First-principles data

Q: What does r2SCAN+U give for the (100) surface of Ni3Sb4O6F6 (I-43m) (ending in half a plane of O2F2 over 2 Sb)?
A: The occupied surface-state level above the bulk VBM is 0.46 eV and the half the trace of the surface stress tensor (tensile positive) is 1.0 N/m.

Task: estimate the r2SCAN+U+rVV10 result for the (001) facet of CsFeCl4 (cesium tetrachloroferrate(III)) (Pnma) (top layer Cl, then Cl and CsCl2).
Answer: occupied surface-state level above the bulk VBM 0.22 eV and half the trace of the surface stress tensor (tensile positive) 0.1 N/m